DFT results

formula & system & method & remark & change from the bulk in the spacing between cation layers 1 and 2 (counted from the polarization's positive face) [%] \\
\hline
freestanding (001)-oriented ZrO$_{2}$ thin film 2 cation layers thick, cut from the ferroelectric orthorhombic Pca2_1 phase & polar c axis, 1 F⁻ adsorbed on the positive surface and 1 O replaced by F on the negative surface per 27 Å² cell, faces labeled by the as-cut polarization & r2SCAN+rVV10 & not checked against measurements; the film left that phase as it relaxed, and what it became depends on the search & -10.6 \\